Within WC, K2AgBr7 [I4/mmm] is found to have a mean electron mass of 0.23 m_e.

Within DFT (PBEsol), Be₂Sn₂P₃As [C2] is found to have a mean electron mass of 0.31 m_e.

carbon diselenide (CSe₂) [Pnma] was studied in DFT-LDA, where its mean electron mass equals 1.23 m_e.

aluminium arsenate (AlAsO₄) [P1] was studied in r2SCAN meta-GGA, where its mean electron mass equals 0.66 m_e.

Within r2SCAN meta-GGA, YInOS₂ [P4/nmm] is found to have a mean electron mass of 0.96 m_e.

Within DFT-LDA, carbon disulphide (CS₂) [P4₂/mnm] (at 0.5 GPa) is found to have a mean electron mass of 0.77 m_e.

CaLuCuS3 [Cmcm] was studied in DFT (PBEsol), where its mean electron mass equals 0.73 m_e.

Within DFT (PBEsol), CdAl2O4 [P21/m] (-1% biaxial strain in the (001) plane) is found to have a mean electron mass of 0.34 m_e.

BePb₄S₃Se₂ [I4/mmm] was studied in DFT (PBEsol), where its mean electron mass equals 0.55 m_e.

CaPtO3 [P63mc] was studied in HSE06 hybrid DFT, where its mean electron mass equals 2.59 m_e.

Within WC, perovskite potassium trifluorozincate [Pm3̄m] is found to have a mean electron mass of 0.44 m_e.

Within rev-vdW-DF2, Ge₄SSe₃ [Pm] is found to have a mean electron mass of 0.25 m_e.